First-principles data

With scalar-relativistic r2SCAN, we obtain for an isolated pair of neutral K and Ga atoms (lowest electronic state found, spin-unrestricted) a ⟨S²⟩ value at R = 0.2 Å of 6.01, a ⟨S²⟩ value at R = 0.25 Å of 2.00, a ⟨S²⟩ value at R = 0.3 Å of 2.00, a ⟨S²⟩ value at R = 0.35 Å of 0.00, a ⟨S²⟩ value at R = 0.4 Å of 0.00 and a ⟨S²⟩ value at R = 0.45 Å of 0.00.

Calculations on a pair of neutral Ga and In atoms in vacuum (lowest electronic state found, spin-unrestricted) with scalar-relativistic r2SCAN yield a ⟨S²⟩ value at R = 2.2 Å of 2.01 and a ⟨S²⟩ value at R = 2.4 Å of 2.01.

Calculations on an isolated pair of neutral P and Mn atoms (lowest electronic state found, spin-unrestricted) with scalar-relativistic r2SCAN yield a ⟨S²⟩ value at R = 1.8 Å of 6.42 and a ⟨S²⟩ value at R = 2 Å of 6.74.

With scalar-relativistic r2SCAN, we obtain for a pair of neutral Ca and Zr atoms in vacuum (lowest electronic state found, spin-unrestricted) a ⟨S²⟩ value at R = 0.6 Å of 2.01, a ⟨S²⟩ value at R = 0.7 Å of 0.00, a ⟨S²⟩ value at R = 0.8 Å of 2.01, a ⟨S²⟩ value at R = 0.9 Å of 2.01, a ⟨S²⟩ value at R = 1 Å of 6.01 and a ⟨S²⟩ value at R = 1.1 Å of 6.01.